Simulation summary

* Ca₃MgSc₃Se₈ in R3̄m, #166: r2SCAN real part of the dielectric function at 633 nm 6.2, ε_2 at 633 nm 0.35
* Am₂CrGa₆ in Fm3̄m, #225: r2SCAN CIELAB lightness L* 79, a* (CIELAB colour) -2, b* (CIELAB color) 5, chroma in the CIE L*a*b* colour space 5